Calculated properties

## Ni4Co3Mn3 (P4mm)
SCAN results
DOS near EF (about ±0.2 eV): 0.656 states/eV per atom
spin polarisation in the vicinity of the Fermi level: -48.91 %
largest single-site spin moment (m_max): 3.567 μ_B